Task: estimate the r2SCAN+rVV10 result for one CO2 molecule in amorphous Si-O-C network in which 9% of the atoms are C and none are H (model stoichiometry Si$_{42}$C$_{10}$O$_{64}$) (at one cell's bottleneck, centred 2.83 Å from the nearest atom of the undisturbed glass, closest contact C to O 2.84 Å, at the transition state) (remark: the glass is a bond-switching model; for the intact gas, which may also react with the glass; one of the path's saddles is unconfirmed, so the barrier may be too low).
Answer: net charge of the molecule from Bader analysis -0.01 e, r$_{max}$ (longest bond in the molecule) 1.169 angstrom, maximum atomic displacement of the glass 0.04 angstrom and glass-network distortion energy ΔE$_{dist}$ 0.01 eV

Q: What does optB88-vdW on rev-vdW-DF2 geometries give for an ordered monolayer of the phosphonic acid C12H27O3P (R-PO(OH)2 → RPO3H* + ½ H2, R = dodecyl) on bare W(110) (remark: this kind of calculation missed its lab check)?
A: The packing density with the lowest energy per molecule among 3.54, 4.04 and 4.72 is 4.72 molecules/nm².

Task: estimate the r2SCAN+rVV10 result for a full inhibitor layer of (dimethylamino)trimethylsilane (bound by SiMe3(NMe2) → SiC5H14N* + ½ H2) on clean NiSi(010) (Pnma setting, b the shortest axis) (1.13 nm² cell, 0.9 molecules per nm²) (remark: another form might fill its gaps; the full layer is bonded otherwise than a lone molecule; the slab has a lower form).
Answer: fractional coverage based on van der Waals radii 0.38, diameter of the widest gap between adsorbed molecules 7.2 angstrom and mean height of the topmost atoms of the molecules above the surface 5.2 angstrom

Q: What does DD-PBE0 on HSE06 geometries give for a substitutional magnesium impurity at the aluminum site neighboring hydrogen in an interstitial position in α-Al$_2$O$_3$ (R-3c) (charge +1, spin 1/2, about C1 symmetry, nucleus: Al with 6 O at 1.83 to 1.99 Å, 1.88 Å from the atom with the most spin) (remark: this charge is never the stable one)?
A: The e²qQ/h of ²⁷Al is -2.78 MHz and the net spin within the atom's Voronoi cell is -0.008 electrons.

Q: What does r2SCAN on HSE06 geometries give for platinum in an interstitial position in α-quartz SiO$_2$ (P3$_2$21) (charge +1, spin 1/2, about C2 symmetry, nucleus: Si with 4 O at 1.60 to 1.64 Å, 3.28 Å from the atom with the most spin, mean of 2 alike) (remark: the isotropic part lacks core polarization)?
A: The isotropic ²⁹Si hyperfine parameter A$_{iso}$ is 2.42 MHz and the ²⁹Si dipolar hyperfine coupling T (A∥ = a$_{iso}$ + 2T) is -0.34 MHz.

Task: estimate the r2SCAN-D4//ωB97X-D3(BJ) result for gaseous LaCl (name: lanthanum monochloride) (remark: not checked against measurements; a ground state's spin is unsure).
Answer: adiabatic ionization energy (AIE) 5.71 eV, vertical electron affinity EA_v 0.84 eV and adiabatic electron affinity 0.90 eV

Task: estimate the hybrid DFT (HSE06) result for Mo on Y's site in rhombohedral YOF (R-3m) (with the pure elements as reservoirs) (remark: a hybrid suits this metal reservoir poorly; not checked against measurements).
Answer: formation energy E$_f$ of the defect with charge -1 for a Fermi level at the top of the valence band 12.24 eV, formation energy E$_f$ of the defect with charge -2 for a Fermi level at the top of the valence band 17.70 eV and formation energy E$_f$ of the defect with charge -3 for a Fermi level at the top of the valence band 24.31 eV

Task: estimate the r2SCAN-D4//ωB97X-D3(BJ) result for Cl⁻ production by DEA to gas-phase PtCl(CO) with Pt(CO) as the neutral fragment (remark: not checked against measurements; includes a large, rough spin-orbit shift).
Answer: 0 K thermochemical threshold energy -0.40 eV

Q: What does r2SCAN+rVV10 give for the reaction O-H* + Si(OEt)4 → O-Si(OEt)3* + EtOH (first ligand exchange) on amorphous InGaZnO4 with 6.9 OH per nm² (1.16 nm² cell) (remark: this method missed its lab check on barriers; a more strongly bound state lies off this path; one patch of a glass that a learned potential made)?
A: The activation barrier relative to the adsorbed state is 0.67 eV.

Q: What does r2SCAN+rVV10 give for a free-standing (001) film of 6 cation layers cut from polar orthorhombic (Pca21) HfO2 (polar axis c, with 1 × (F⁻ added on the positive face and H⁺ added on the negative face) per 26 Å² cell) (remark: not checked against measurements)?
A: The surface formation energy (mean of both faces, relative to the crystal and free HF at 0 K) is 1.49 J/m², the energy with respect to the bulk monoclinic (P21/c) phase and isolated HF at 0 K is 450.6 meV per cation and the E$_{rel}$ of the parent crystal (reference: bulk monoclinic P21/c) is 44.8 meV per cation.

Q: What does one-shot HSE06 on r2SCAN+rVV10 orbitals and geometries give for a free-standing (110) film of 8 cation layers cut from monoclinic (P21/c) Hf0.5Zr0.5O2 (Hf and Zr in alternate planes, with 3 × (O replaced by NH) on each face per 38 Å² cell) (remark: not checked against measurements)?
A: The surface formation energy (mean of both faces, relative to the crystal and free NH3 and H2O at 0 K) is 2.78 J/m², the E$_{form}$ referenced to monoclinic P21/c bulk and free molecular NH$_3$ and H$_2$O at 0 K is 829.8 meV per cation, the E$_{rel}$ of the parent crystal (reference: bulk monoclinic P21/c) is 0.1 meV per cation and the formation energy per NH replacing one O of the pristine slab, using NH$_3$ and producing H$_2$O (negative if favorable) is 1.066 eV.

Task: estimate the transition-state theory on rev-vdW-DF2//r2SCAN+rVV10 result for the reaction [C2H2N3]* + HfCp(NMe2)3 → NMe2* + [C2H2N3]Hf(C5H5)(NMe2)2* (HfCp(NMe2)3 = (cyclopentadienyl)tris(dimethylamido)hafnium) at a full inhibitor layer of 1,2,4-triazole (bound by triazole → C2H2N3* + ½ H2; 5.4 per nm²) on clean (111) facet of Cu (1.48 nm² cell, gas at 10 Pa) (remark: not checked against measurements; a structure isn't fully relaxed; from a constrained structure, not a true saddle; the final products' energy is unknown; with estimated vibrations).
Answer: log10 of net reaction events per site per second at 150 °C, disregarding competing reactions -26.0, log10 of net reaction events per site per second at 250 °C, disregarding competing reactions -21.4 and log10 of net reaction events per site per second at 350 °C, disregarding competing reactions -18.4